| Compound | Symmetry | System | Theory | Remark | Result |
|---|---|---|---|---|---|
| Ga5Al2PAs6 | I-4m2 | - | B1WC | - | computed widest gap near the Fermi level 1.642 eV; computed gap between filled and empty levels 1.642 eV |
| Ca2Rh3AlSi4 | P-4m2 | V_Ca^{0} center, relative to the pure elements, supercell of 30 atoms | r²SCAN | - | formation energy 3.57 eV |
| NiCuTe | - | slab cut parallel to the (001) plane, around 12 Å in thickness, indices relative to the ordered structure's axes, outermost Cu exchanged for Ag | PBEsol+DMFT | - | largest lasting moment of a d shell in the paramagnet 0.125 μB; largest instantaneous moment of a d shell 0.937 μB; mass enhancement of the quasiparticles 1.364 |
| Sr2Zn3O5 | - | slab cut parallel to the (010) plane, around 8 Å in thickness, indices relative to the ordered structure's axes, outermost Zn exchanged for Cd | r²SCAN | - | ionization potential 4.37 eV |
| Sc3Cu2Zn | P-3m1 | O_i^{0} center, relative to the pure elements, supercell of 36 atoms | MACE-MPA-0 (machine-learned potential) | - | formation energy -4.45 eV |
| TiRuRhAl | F-43m | (110) surface, 6.4 Å film | HSE06 | doubtful: it includes the strain energy of another functional's geometry | surface energy 2.81 J/m2 |
| MgSnFeF6 | C2 | - | HSE06 | - | magnetic moment 0.44 μB/atom |
| double perovskite MgLa2GeO6 | - | As_O center, 1 out of 18 | HSE06 | - | substitution energy 7.86 eV |
| ScCu2O4 | C2/c | Y_Sc center, 1 out of 4 | PBEsol | doubtful: it relaxed to a cell whose proportions differ from the given one's by over 8% | density of states within about 0.4 eV of the Fermi level 0.406 states/eV per atom; spin polarisation near the Fermi level 26.87 %; net spin moment of the cell 3.28 μB; largest spin moment on one atom 0.243 μB |
| VPt8 | I4/mmm | - | PBEsol | - | lowest optical phonon at the zone centre (negative if imaginary) 92.75 cm⁻¹ |
| Ag2SiTe3 | Cc | - | PBEsol | - | shear modulus (Hill average) 15.17 GPa; Young's modulus (Hill average) 41.14 GPa; Poisson's ratio (Hill average) 0.356; longitudinal speed of sound in a polycrystal 3.383 km/s; transverse speed of sound in a polycrystal 1.601 km/s |
| CaZn3Ga(100) slab | I4mm | 4.2 Å thick film | HSE06 | - | computed band gap 0.00 eV |
| scheelite ZrGeO4 | - | - | PBEsol | - | shear modulus (Hill average) 90.99 GPa; Young's modulus (Hill average) 240.3 GPa; elastic constant C11 406.5 GPa; elastic constant C12 174.6 GPa; elastic constant C13 136.8 GPa; elastic constant C33 321.8 GPa |
| TaRuCo(10-10) slab | P6_3/mmc | 3.6 Å thick film | HSE06 | doubtful: it includes the strain energy of another functional's geometry | surface energy 2.99 J/m2 |
| CaPdAlSi2 | I-4m2 | (100) surface, 8.1 Å film | N12 | doubtful | density of states within about 0.2 eV of the Fermi level 0.319 states/eV per atom |
| IrRhPd(10-10) slab | P-3m1 | 4.7 Å thick film | PBEsol | - | work function 5.27 eV |